Formula & Space group & System & Theory & Remark & Result \\
\hline
Ge$_3$Si$_5$ & #8 & - & GFN1-xTB (tight binding) & - & directional harmonic mean hole mass ⟨1/m$_h$*⟩⁻¹ 0.184 m₀ \\
ScGa$_2$AlO$_6$ & #146 & - & HSE & - & theoretical VBM–CBM gap 5.16 eV \\
Co3Pt2Si10 & I4/mmm & -1.5% biaxial strain in the (100) plane & r²SCAN & - & lattice constant c 28.26 Å; ρ 6.952 g/cm³; average nearest-neighbor distance ⟨d$_{NN}$⟩ 2.307 Å; shortest Co nearest-neighbour distance 2.266 Å; distance from cobalt to the furthest atom in its first coordination sphere 2.329 Å; ε$_{zz}$ (z normal to the (100) plane) 1.353 % \\
Ca4PVS8 & C2/m & - & GGA-PBE & - & density of states N(E) averaged over approximately E$_F$ ± 0.4 eV 0.364 states/eV per atom; spin polarization around the Fermi energy 37.70 %; largest atomic spin magnetic moment 0.568 Bohr magnetons \\
YScNb$_2$O$_8$ & #3 & (001) biaxial strain, ε = -1.5% & GGA-PBEsol & - & distance from yttrium to the furthest atom in its first coordination sphere 2.413 Å; ε$_{zz}$ (z normal to the (001) plane) 0.950 % \\
SnSi$_{11}$ & #8 & -0.75% axial strain in the [001] direction & PET-OMAD-S (machine-learned potential) & - & E$_{strained}$ − E$_{unstrained}$ 0.476 meV per atom; uniaxial stress (tension positive) -0.942 GPa \\
Mg$_3$SnO$_4$ & #8 & - & MACE-MPA-0 (machine-learned potential) & - & formation energy from the elements -2.34 eV per atom \\
Cd$_2$AsCl & - & 2D form & PET-OMat-S (machine-learned potential) & without LO-TO splitting & maximum zone-center phonon frequency (no LO-TO splitting) 210 cm^-1 \\